Computed values

Compound & Symmetry & Case & Functional & Result \\
\hline
V4Ru4Ni5 & I4/m & - & mBEEF & electronic DOS in a window of about ±0.4 eV centered on the Fermi energy 0.893 states/eV per atom \\
Ta$_2$Pt$_9$In & P4/mmm & molybdenum-on-tantalum substitution (Mo$_{Ta}$), on 1 of 4 sublattice sites & PBEsol & substitution energy 2.03 eV \\